| Formula | System | Functional | Remark | Result |
|---|---|---|---|---|
| one Si atom replacing C in the vicinity of the SiO<sub>2</sub>/4H-SiC(1-100) interface | 0.2 Å into the amorphous SiO2 from interface 2, at a site bonded to 1 O + 3 Si | HSE | one site in one model; one charge is only metastable; this method missed its lab check | vertical level above valence band of 4H-SiC (charge -1 to 0) 2.81 eV; relaxation energy after the vertical transition (charge -1 to 0) 0.71 eV; mass-weighted displacement ΔQ between the charge states (0/-1) 2.8 amu^½ Å |
| V_O–2H complex near the a-HfO<sub>2</sub>/a-SiO<sub>2</sub> interface in model 2 | 0.3 Å into the amorphous HfO2 from interface 1 | r²SCAN | one site in one model; includes a wider rearrangement of the stack; its depth differs with its charge; the same calculation in HSE06 missed its lab check | transition level above valence band of amorphous HfO2 (+2/0) 2.32 eV |
| amorphous phase of In-Ga-Zn-O with 3:1:1 cation stoichiometry | O atom (bonded to 4 In at 2.05 to 2.31 Å), defect-free, quenched sample 5 | HSE06 on r²SCAN geometries | such values missed their lab check; a learned potential made the glass | quadrupole coupling C_Q of ¹⁷O 2.20 MHz |
| amorphous phase of In-Ga-Zn-O with 2:1:3 cation stoichiometry | O atom (neighbours Zn at 1.87 Å (which has 3 O), In at 2.17 Å (6 O), In at 2.20 Å (5 O), In at 2.25 Å (5 O); 2.56 Å from the defect) at an O vacancy (charge +2; the missing O was bonded to 2 In, 1 Ga and 1 Zn; nearest metals In at 2.4 Å, In at 2.5 Å, Zn at 2.6 Å, Ga at 2.8 Å and Zn at 2.9 Å) | LAK with a full core hole on r²SCAN geometries | such values missed their lab check; a learned potential made the glass | shift of the onset of the O K-edge absorption (relative to the same atom without the defect) 0.09 eV; shift of the centroid of the O K-edge absorption (relative to the same atom without the defect) -0.30 eV |